BEEF-vdW gives Li2CdSiS2Se2 [Pm] a CBM effective mass of 0.25 m₀.

GFN1-xTB (tight binding) gives 3R-MoS2 [R3m] (+2.25% shear strain between [11-20] and [0001]) (remark: doubtful: it relaxed to a cell whose proportions differ from the given one's by over 8%) a CBM effective mass of 0.79 m₀. Experiment gives MoS2 (P63/mmc) an electron mass of 0.85 m_e (approximate, electron-doped surface layer, density of order 1e13 cm-2, ARPES).